Simulation summary

Calculations on Cd$_3$Zn$_2$S$_4$Se in R3m, rhombohedral (-0.5% uniaxial strain along [11-20]) with Stillinger-Weber (force field) yield a mean atomic volume of 23.1 A^3/atom.